First-principles data

Formula, Symmetry, System, Method, Remark, Result
As2S2Se, -, "P substituting for As (site 2 of 2) in a sheet, 1 in 8", HISS, doubtful, ionization energy 6.54 eV
Ag₃GeS₄, "Pmn2₁, no. 31", "neutral missing Ge atom (v_Ge), pure-element reservoirs, 32-atom supercell", r2SCAN+D3(BJ)-ATM, doubtful: it includes the strain energy of another functional's geometry, formation energy 2.00 eV
CrMn₄O₈, "C2/m, no. 12", "neutral Mn interstitial (Mnᵢ), 26-atom supercell", r2SCAN+rVV10, not the ground state, density of states within about 0.4 eV of the Fermi level 0.237 states/eV per atom; spin polarisation near the Fermi level 80.56 %; net spin moment of the cell 43 μB; largest spin moment on one atom 4.127 μB
SnTa₄C₂P, -, "thin film exposing the (112̄0) face, thickness ≈ 8 Å, indices referred to the ordered cell", DFT-PBEsol, -, work function 4.22 eV
GdH₂O₂Cl, "P2₁/m, no. 11", -, MS0, -, largest spin moment on one atom 6.832 μB
Ba₂SO₅, "C2, no. 5", -, DFT-r2SCAN, -, formation energy -1.79 eV per atom
NiVSi, "Pnma, no. 62", "(100) facet, thickness t = 5.9 Å", DFT-r2SCAN, doubtful: it includes the strain energy of another functional's geometry, surface energy 2.89 J/m²
GaZr₂C, "R3̄m, no. 166", -, r2SCAN+SOC, -, density of states within about 0.4 eV of the Fermi level 0.330 states/eV per atom